Simulation summary

compound & space group & system & functional & substitution energy [eV] \\
\hline
trigonal Mg₂ZrPt₃ & P3̄m1, No. 164 & indium-for-magnesium substitution (site 3 of 3), on 1 of 12 sublattice sites & r²SCAN & 0.49 \\
tetragonal Ti₂Ir₆B & P4/mmm, No. 123 & ruthenium-for-iridium substitution (13-fold site), on 1 of 24 sublattice sites & PET-OMat-S (machine-learned potential) & 0.30 \\